1. MoZrBa₂O₆ in Fm3̄m, cubic, -3.6% uniaxial strain along [111]: DFT-LDA volume 13 Å³ per atom
2. Ga2AlP3 in Cc: HSE06@PBE calculated band gap 2.3 eV
3. PbFe₆O₈ in I4/mmm, tetragonal: PBE+U volume 15 Å³ per atom
4. ordered W₀.₅Mo₀.₅PI in P6̄m2, hexagonal, at 2 GPa: DFT-LDA density of states within about 0.2 eV of the Fermi level 0.520 states/eV per atom
5. HgBaGeSe₄ in Ama2, orthorhombic, +5.4% shear strain between [001] and [010]: r²SCAN mean electron effective mass 0.48 electron masses
6. AuBr in P42/ncm, -2.25% uniaxial strain along [100], other dimensions held: PBE+D3(BJ) energy relative to the unstrained cell 1.515 meV/atom, uniaxial stress, positive in tension -0.762 GPa
7. AgLi₄I₅ in I4/mmm, tetragonal: GGA-PBE mean electron effective mass 0.82 electron masses
8. Ti₂CN in R3̄m, rhombohedral, +1.5% uniaxial strain along [1-100]: GGA-PBE calculated band gap 0.0 eV